Simulation summary

Compound & Space group & Case & Theory & Remark & Static ε$_{r}$ \\
\hline
Fr$_{2}$NbSeCl$_{5}$ & I4mm & under uniaxial strain of -3% in the [001] direction & DFT (PBEsol) & - & 7 \\
Ga$_{2}$Al$_{2}$S$_{2}$TeSe$_{3}$ & P1 & - & r2SCAN meta-GGA & - & 9 \\
Ag$_{2}$UO$_{4}$ & I4/mmm & - & r²SCAN+D3(BJ) & - & 27 \\
Sc$_{2}$S$_{3}$ & Fddd & - & DFT (PBEsol) & doubtful & 22 \\
LaPtSbO$_{6}$ & P312 & - & DFT (PBEsol) & - & 14 \\
TiSi2C3 & P3m1 & - & DFT (PBEsol) & doubtful & 18 \\
Cu$_{2}$InScSe$_{3}$S & P1 & - & r2SCAN meta-GGA & doubtful & 11 \\
CsNaCdO2 & C2/m & - & r2SCAN meta-GGA & - & 12 \\
Ba$_{4}$SSe$_{3}$ & Cmmm & -1.2% isotropic strain within the (100) plane & r2SCAN meta-GGA & - & 12 \\
RbAuSe & Cmcm & - & DFT (PBEsol) & - & 9 \\
ScTaO4 & C2/c & - & r2SCAN meta-GGA & - & 26 \\
Cs2Mg2SbBi & P4mm & - & DFT (PBEsol) & doubtful & 13 \\